First-principles data

At the r2SCAN+U level, triclinic O12V2Y5 (space group P-1) shows a cell volume per atom of 12.7 Å³/atom.
At the r2SCAN level, ScAl2CON (space group R3m) shows a cell volume per atom of 11.2 Å³/atom.
According to r2SCAN, monoclinic Al4BaO8Sr (space group P21) has a cell volume per atom of 14.3 Å³/atom.
At the r2SCAN level, orthorhombic BaCsI3 (space group Pnma) shows a cell volume per atom of 50.8 Å³/atom.